Simulation summary

- Ir<sub>8</sub>Te<sub>5</sub>S<sub>7</sub> in P1: LDA (remark: doubtful: it includes the strain energy of another functional's geometry) enthalpy of mixing ΔH<sub>mix</sub> from the Pbcn end members Ir<sub>2</sub>S<sub>3</sub> and Ir<sub>2</sub>Te<sub>3</sub> 210.3 meV atom⁻¹